Calculated properties

Formula & Space group & System & Functional & Energy relative to the unstrained cell [meV/atom] & Mean in-plane stress, positive in tension [GPa] \\
\hline
ordered Sn0.125Ge0.75Si0.125 & Cm, #8 & (001) in-plane biaxial strain of +1.5% & PET-OMAD-S (machine-learned potential) & 3.721 & 1.648 \\